Simulation summary

| crystal | symmetry | system | experiment | functional | result |
|---|---|---|---|---|---|
| Co3PdPt2 | P3m1 | - | - | EAM (force field) | shear modulus (Hill average) 66.14 GPa; Young's modulus (Hill average) 179.6 GPa; elastic constant C11 320.2 GPa; elastic constant C12 171.3 GPa; elastic constant C13 149.2 GPa; elastic constant C33 319.6 GPa |
| Ca2Cs2H2Cl3F | Cmme | - | - | SevenNet-0+D3(BJ) (machine-learned potential) | shear modulus (Hill average) 16.48 GPa; Young's modulus (Hill average) 41.70 GPa; highest zone-centre vibration of the computed cell 1339 cm⁻¹; energy relative to the Fmmm order 11.85 meV/atom; Poisson's ratio (Hill average) 0.266; longitudinal speed of sound in a polycrystal 4.079 km/s |
| Lu2CN2O2 | P63/mmc | keeping the In2CN2O2 lattice | - | MACE-MPA-0 (machine-learned potential) | shear modulus (Hill average) 53.27 GPa; Young's modulus (Hill average) 143.7 GPa; elastic constant C11 230.5 GPa; elastic constant C12 131.9 GPa; elastic constant C13 99.19 GPa; elastic constant C33 308.1 GPa |
| CuRuF6 | P-31c | - | - | PBEsol | shear modulus (Hill average) 20.13 GPa; Young's modulus (Hill average) 51.26 GPa; elastic constant C11 58.85 GPa; elastic constant C12 17.54 GPa; elastic constant C13 27.58 GPa; elastic constant C33 85.81 GPa |
| Mg2GeO4 | I-42d | - | Mg2GeO4 (spinel, Fd-3m): shear modulus 110 GPa (single crystal, 298 K) | r2SCAN | shear modulus (Hill average) 40.81 GPa; Young's modulus (Hill average) 107.6 GPa; elastic constant C11 122.4 GPa; elastic constant C12 89.95 GPa; elastic constant C13 79.94 GPa |
| CdMgO2 | Pmmn | - | - | SevenNet-l3i5 (machine-learned potential) | shear modulus (Hill average) 62.19 GPa; Young's modulus (Hill average) 162.2 GPa; Poisson's ratio (Hill average) 0.304; longitudinal speed of sound in a polycrystal 6.071 km/s; transverse speed of sound in a polycrystal 3.222 km/s; elastic Debye temperature 472.3 K |
| Zn2PbSrCl8 | I-4 | - | - | PET-OMat-S (machine-learned potential) | shear modulus (Hill average) 11.10 GPa; Young's modulus (Hill average) 29.92 GPa; elastic constant C11 52.83 GPa; elastic constant C12 28.35 GPa; elastic constant C13 24.17 GPa; elastic constant C33 40.36 GPa |
| Ni5Co2Mn | Cmmm | - | - | MEAM (force field) | shear modulus (Hill average) 82.85 GPa; Young's modulus (Hill average) 216.9 GPa; Poisson's ratio (Hill average) 0.309; longitudinal speed of sound in a polycrystal 5.872 km/s; transverse speed of sound in a polycrystal 3.086 km/s; elastic Debye temperature 460.2 K |
| BiGaPt2Zr2 | I-42d | - | - | PET-OMAD-S (machine-learned potential) | shear modulus (Hill average) 59.21 GPa; Young's modulus (Hill average) 155.0 GPa; elastic constant C11 201.8 GPa; elastic constant C12 103.2 GPa; elastic constant C13 101.0 GPa; elastic constant C33 200.4 GPa |
| GeTe2 | Pa-3 | keeping the PbTe2 lattice | - | PBEsol | shear modulus (Hill average) 10.62 GPa; Young's modulus (Hill average) 24.93 GPa; elastic constant C11 31.05 GPa; elastic constant C12 3.60 GPa; elastic constant C44 8.93 GPa; Poisson's ratio (Hill average) 0.174 |
| SrNiF4 | Cmcm | - | - | MACE-MPA-0 (machine-learned potential) | shear modulus (Hill average) 31.06 GPa; Young's modulus (Hill average) 80.03 GPa; Poisson's ratio (Hill average) 0.288; longitudinal speed of sound in a polycrystal 4.957 km/s; transverse speed of sound in a polycrystal 2.704 km/s; elastic Debye temperature 368.4 K |
| Al2In2SrBaTe8 | P422 | - | - | r2SCAN | shear modulus (Hill average) 13.46 GPa; Young's modulus (Hill average) 33.82 GPa; elastic constant C11 35.96 GPa; elastic constant C12 15.68 GPa; elastic constant C13 12.22 GPa |